DFT results

With DFT-PBEsol, we obtain for tetragonal LaCu2SiAs (I4mm, no. 107) a density of states within about 0.2 eV of the Fermi level of 0.336 states/eV per atom, a Drude plasma energy (mean over directions) of 3.278 eV, a Drude plasma energy (in the basal plane) of 3.388 eV, a Drude plasma energy (along c) of 3.046 eV, a resistivity times mean free path, ρλ (mean over directions) of 24.13 10⁻¹⁶ Ω m² and a resistivity times mean free path, ρλ (in the basal plane) of 24.03 10⁻¹⁶ Ω m².